Formula & Space group & System & Theory & Remark & Result \\
\hline
C$_4$H$_5$LiO$_2$ & C2/c & (40$\bar{1}$) surface, H (out of H$_2$C) termination above HC (out of H$_2$C) and LiH$_2$C$_2$O, from the bulk band edges & r2SCAN+rVV10 & - & ionization potential 6.34 eV \\
As$_4$CdIn$_4$S & R3m & interstitial H atom (H$_\text{i}$), optimal growth conditions for forming the defect & r2SCAN+rVV10 with HSE06 band edges & - & formation energy (charge +1, Fermi level at VBM) 1.02 eV; formation energy (charge 0, Fermi level at VBM) 1.48 eV; formation energy (charge -1, Fermi level at VBM) 2.46 eV \\
AsGa & - & Mg-S pair (Mg$_\text{Ga}$–S$_\text{As}$) & DFT-HSE06 & - & binding energy of the complex (Fermi level at the valence band maximum, > 0 is attractive) 0.83 eV; binding energy of the complex (Fermi level in the middle of the gap, > 0 is attractive) 0.83 eV; binding energy of the complex (Fermi level at the conduction band minimum, > 0 is attractive) 0.83 eV; binding energy of the complex (neutral defects, > 0 is attractive) 2.18 eV \\
Ga$_3$Pd$_5$ & Pbam & (100) surface, Pd termination above Ga & DFT-r2SCAN & - & surface energy 1.30 J/m^2 \\
B2Ti2Zn (001) & Cmmm & terminated by 2 Ti, with ZnB2 beneath & DFT-r2SCAN & - & E$_{vac}$ − E$_F$ 4.09 eV \\
CaO$_2$ & I4/mmm & (001) surface, O termination above Ca & DFT-r2SCAN & - & mean tensile surface stress (τ$_{11}$ + τ$_{22}$)/2 1.0 N/m \\
AuIn$_4$PdSr$_2$ & Amm2 & (001) surface, Sr termination above 2 In and Au & DFT-r2SCAN & - & E$_{vac}$ − E$_F$ 2.69 eV \\
m-HfO$_2$ & - & Ba-N pair (Ba$_\text{Hf}$–N$_\text{O}$) & DFT-HSE06 & Ba_Hf–N_O(+4) may not be converged; the host may rearrange around Ba_Hf–N_O(+4) & total magnetic moment in charge state +4 1 μ_B \\